Simulation summary

We ran PET-OMat-S+D3(BJ) (machine-learned potential) on SnLa2I2 (P-3m1) and found that its softest optical mode frequency at q = 0 (negative if unstable) is 52.71 1/cm.

When Si(Bi) in AlBi2ScO6 (P21/c) (1 of 8 replaced) is calculated with r²SCAN, the computed maximum gap around the Fermi energy is 1.718 eV and the computed gap between the highest occupied and lowest unoccupied levels is 0.979 eV.

We ran HSE12s on neutral Pd(Ni) in Ni3PdGeSi3 (R3) (32 atoms/cell) (remark: doubtful: the average over energy may be far from the value at the Fermi level itself, and can even change the other way) and found that its average DOS within approximately ±0.4 eV of the Fermi level is 0.270 states/eV per atom.

When the (10-10) surface of BiCuCa (P63mc) (film 4.0 angstroms in thickness) is calculated with HSE12+SOC, the computed lowest direct bandgap is 1.036 eV.